First-principles data

Compound  Space group  Functional  Mean distance from the Si site to its 4 nearest neighbours [Å]
La2Si2O7 (lanthanum disilicate)  C2/m  r²SCAN  1.637